MgLaNi2Ga2 (space group P-3m1), neutral Mg vacancy, 24-atom cell, from the pure elements
functional: DFT-PBEsol
formation energy E_f: 2.0 eV

calcium copper zinc germanide (Ca2Cu3ZnGe4) (space group P-4m2), neutral v_Ca, 30-atom cell, from the pure elements
functional: BEEF-vdW
remark: doubtful: it includes the strain energy of another functional's geometry
formation energy E_f: 3.0 eV

Ge2SSnTe2 (space group Pm), neutral Sn_S (next to 4 Ge and 2 Sn), 24-atom cell, from the pure elements
functional: DFT-HSE06
remark: doubtful: it includes the strain energy of another functional's geometry
formation energy E_f: 1.9 eV

Al6As3GaP4 (space group R3m), neutral Al_As (site 1 of 3), 42-atom cell, from the pure elements
functional: SOGGA
remark: doubtful: it includes the strain energy of another functional's geometry
formation energy E_f: 3.7 eV

GaIn3PSb3 (space group P1), neutral Ga_Sb (next to 4 In), 32-atom cell, from the pure elements
functional: DFT-PBEsol
formation energy E_f: 1.3 eV

scandium aluminum nitride (ScAlN2) (space group Cm), neutral v_Sc (site 3 of 3), 36-atom cell, from the pure elements
functional: DFT-r2SCAN
formation energy E_f: 9.1 eV

intermetallic Sc4Pd2AgGa (space group R-3m), neutral Ag_Sc (14-fold site), 32-atom cell, from the pure elements
functional: SG4
remark: doubtful: it includes the strain energy of another functional's geometry
formation energy E_f: 0.8 eV

intermetallic Au6ZnGa (space group C2/m), neutral v_Au (next to 12 Au), 32-atom cell, from the pure elements
functional: DFT-r2SCAN
remark: doubtful: it includes the strain energy of another functional's geometry
formation energy E_f: 0.2 eV

tantalum niobium molybdenum carbide (Ta4NbMoC3) (space group P3m1), neutral v_Ta (site 1 of 4), 36-atom cell, from the pure elements
functional: PET-OMAD-S (machine-learned potential)
formation energy E_f: 4.6 eV

As2Ga3P (space group C2221), neutral As_P, 24-atom cell, from the pure elements
functional: MACE-MPA-0+D3(BJ) (machine-learned potential)
formation energy E_f: 0.3 eV

O5SbV (space group C2/c), neutral Sb_V, 28-atom cell, from the pure elements
functional: DFT-HSE06
remark: doubtful: it includes the strain energy of another functional's geometry
formation energy E_f: 5.0 eV

HfTi2O6 (space group Cm), neutral Ti vacancy (site 1 of 2), 36-atom cell, from the pure elements
functional: DFT-HSE06
remark: doubtful: the cell isn't fully relaxed
formation energy E_f: 16.0 eV